{"compound": "GaN(10-10), with one OH on each top Ga and one H on each top N, after replacing 4.1 OH per nm² by Br", "system": "reaction OH(surface) + HBr(g) → Br(surface) + H2O(g), 0.99 nm² cell", "method": "r²SCAN+rVV10", "remark": "not checked against measurements", "mean reaction energy (from zero up to this coverage) [eV]": -0.55, "mean reaction energy (from 2.0 per nm² up to this coverage) [eV]": -0.44}
{"compound": "S/Ge(100), coverage 12.5 S nm⁻², adsorbed on the clean p(2×2) buckled-dimer reconstruction", "system": "reaction H2S(g) → S(surface) + H2(g), 1.28 nm² supercell", "method": "r²SCAN+rVV10", "remark": "this method missed its lab check on metals; a rebuilt layer, which a real surface needn't reach", "mean reaction energy (from zero up to this coverage) [eV]": -0.73}
{"compound": "Cl-covered Si(111) at 2.6 Cl atoms/nm², starting from the clean (2×2) reconstruction with adatoms and rest atoms", "system": "reaction Cl(g) → Cl(surface), 1.53 nm² supercell", "method": "rev-vdW-DF2//r²SCAN+rVV10", "remark": "r2SCAN+rVV10 missed its lab check on metals; a rebuilt layer, which a real surface needn't reach", "mean reaction energy (from zero up to this coverage) [eV]": -4.05}
{"compound": "initially bare 4H-SiC(11-20), after adsorbing 3.7 I per nm²", "system": "reaction HI(g) → I(surface) + 1/2 H2(g), 1.07 nm² cell", "method": "RPBE//r²SCAN+rVV10", "remark": "r2SCAN+rVV10 missed its lab check on metals", "mean reaction energy (from zero up to this coverage) [eV]": -0.91}
{"compound": "RuAl(110) surface carrying 8.0 adsorbed oxygen atoms per nm², with no adsorbates beforehand", "system": "reaction 1/2 O2(g) → O(surface), 1.00 nm² supercell", "method": "r²SCAN+rVV10", "remark": "this method missed its lab check; a rebuilt layer, which a real surface needn't reach; r2SCAN+rVV10's magnetism here may be an artefact", "mean reaction energy (from 4.0 per nm² up to this coverage) [eV]": -3.72}
{"compound": "restructured bare (001) surface of monoclinic ZrO2 following uptake of 11.2 HBr per nm²", "system": "reaction HBr(g) → HBr(surface, split or whole), 1.07 nm² supercell", "method": "RPBE//r²SCAN+rVV10", "remark": "not checked against measurements; a rebuilt layer, which a real surface needn't reach", "mean reaction energy (from zero up to this coverage) [eV]": -0.57, "mean reaction energy (from 8.4 per nm² up to this coverage) [eV]": -0.50}
{"compound": "tetragonal SrTiO3(001) with SrO termination, initially bare, after uptake of 5.0 HF/nm²", "system": "reaction HF(g) → HF(surface, split or whole), 1.21 nm² supercell", "method": "RPBE//r²SCAN+rVV10", "remark": "not checked against measurements; a rebuilt layer, which a real surface needn't reach", "mean reaction energy (from zero up to this coverage) [eV]": -1.62, "mean reaction energy (from 2.5 per nm² up to this coverage) [eV]": -1.40}
{"compound": "Cl-adsorbed Ta(110) (θ = 3.3 Cl/nm², initially adsorbate-free surface)", "system": "reaction 1/2 Cl2(g) → Cl(surface), 0.92 nm² supercell", "method": "rev-vdW-DF2//r²SCAN+rVV10", "remark": "r2SCAN+rVV10 missed its lab check", "mean reaction energy (from zero up to this coverage) [eV]": -3.42, "mean reaction energy (from 1.1 per nm² up to this coverage) [eV]": -3.45}
{"compound": "O-adsorbed Ir(111) (θ = 23.6 O/nm², initially adsorbate-free surface)", "system": "reaction H2O(g) → O(surface) + H2(g), 0.76 nm² supercell", "method": "RPBE//r²SCAN+rVV10", "remark": "r2SCAN+rVV10 missed its lab check; a rebuilt layer, which a real surface needn't reach; r2SCAN+rVV10's magnetism here may be an artefact", "mean reaction energy (from zero up to this coverage) [eV]": 1.73}
{"compound": "Br-adsorbed Mo(100) (θ = 15.2 Br/nm², initially adsorbate-free surface)", "system": "reaction Br(g) → Br(surface), 0.79 nm² supercell", "method": "RPBE//r²SCAN+rVV10", "remark": "r2SCAN+rVV10 missed its lab check; a rebuilt layer, which a real surface needn't reach; its electronic state is in doubt; r2SCAN+rVV10's magnetism here may be an artefact", "mean reaction energy (from zero up to this coverage) [eV]": -2.41}
{"compound": "initially bare InP(110), after adsorbing 12.2 O per nm²", "system": "reaction H2O(g) → O(surface) + H2(g), 1.47 nm² cell", "method": "HSE06//r²SCAN+rVV10", "remark": "r2SCAN+rVV10 missed its lab check on metals; a rebuilt layer, which a real surface needn't reach", "mean reaction energy (from zero up to this coverage) [eV]": -0.33}
{"compound": "rearranged clean β-Si3N4(0001) + 9.3 Cl(ads) per nm²", "system": "reaction HCl(g) → Cl(surface) + 1/2 H2(g), 1.50 nm² supercell", "method": "r²SCAN+rVV10", "remark": "not checked against measurements; a rebuilt layer, which a real surface needn't reach; its edge-sharing tetrahedra may be unusually reactive", "mean reaction energy (from zero up to this coverage) [eV]": -0.81}
{"compound": "F-adsorbed W(100) (θ = 7.5 F/nm², initially adsorbate-free surface)", "system": "reaction F(g) → F(surface), 0.80 nm² supercell", "method": "RPBE//r²SCAN+rVV10", "remark": "r2SCAN+rVV10 missed its lab check; r2SCAN+rVV10's magnetism here may be an artefact", "mean reaction energy (from zero up to this coverage) [eV]": -5.30}
{"compound": "hexagonal La2O3(0001), clean at the outset, after O→F exchange of 0.8 O per nm² with 2 F per O removed", "system": "reaction O(surface) + 2 HF(g) → 2 F(surface) + H2O(g), 1.20 nm² supercell", "method": "HSE06//r²SCAN+rVV10", "remark": "not checked against measurements", "mean reaction energy (from zero up to this coverage) [eV]": -2.31}
{"compound": "initially bare ZrN(100), after replacing 4.8 N per nm² by 3 Cl each", "system": "reaction N(surface) + 3 HCl(g) → 3 Cl(surface) + NH3(g), 0.84 nm² cell", "method": "r²SCAN+rVV10", "remark": "not checked against measurements; a rebuilt layer, which a real surface needn't reach", "mean reaction energy (from zero up to this coverage) [eV]": -3.54, "mean reaction energy (from 2.4 per nm² up to this coverage) [eV]": -2.63}
{"compound": "initially bare Si0.5Ge0.5(100), with buckled dimers (p(2×2)), after adsorbing 4.9 Cl per nm²", "system": "reaction HCl(g) → Cl(surface) + 1/2 H2(g), 1.23 nm² cell", "method": "RPBE//r²SCAN+rVV10", "remark": "r2SCAN+rVV10 missed its lab check on metals; one random arrangement of the alloy", "mean reaction energy (from zero up to this coverage) [eV]": -1.15}